First-principles data

MgO(111) (hydroxylated, initial bridging OH: 13.1 nm⁻², HCl adsorbed: 4.4 nm⁻²), in-plane supercell area: 0.92 nm2; r2SCAN+rVV10 (remark: a rebuilt layer, which a real surface needn't reach; from a provisional projection); mean Cl-Mg ICOHP (added Cl bonded to 3 Mg) -1.11 eV; mean Cl-Mg bond order ICOBI (added Cl bonded to 3 Mg) 0.13